{"formula": "N4 O1 Ti5", "sg": "R-3m, no. 166", "case": "spin-orbit: if heavy", "xc": "r2SCAN", "ω_log (r2SCAN, with any SOC correction) [meV]": 23.3, "clean-limit λ_L (r2SCAN, SOC-corrected where applicable) [nm]": 49, "coherence length ξ of the defect-free superconductor from r2SCAN, with any correction for spin-orbit interaction [nm]": 11, "superconducting gap variation across the Fermi surface (r2SCAN, SOC-corrected where applicable) [%]": 37, "product λ⟨ω²⟩ of EPC constant and mean square phonon frequency in r2SCAN, with any SOC correction [meV²]": 1382, "depairing critical current density in the clean limit [MA/cm²]": 373}